Simulation summary

crystal & symmetry & theory & result \\
\hline
BaAgBiS3 & P21/m & r2SCAN+rVV10 & max. phonon frequency 270 cm⁻¹; ω_LO,max at Γ 270 cm⁻¹; centroid of the phonon DOS 137 cm⁻¹; Debye temp. (from avg. phonon frequency) 264 K; largest frequency gap in the phonon band structure 0 cm⁻¹; zero-point energy correction 25.5 meV/atom \\
rhombohedral BaNi2(AsO4)2 & R-3 & r2SCAN+U & mean Ba on-site force constant 59 N/m; mean Ni on-site force constant 214 N/m; mean As on-site force constant 768 N/m; mean O on-site force constant 256 N/m \\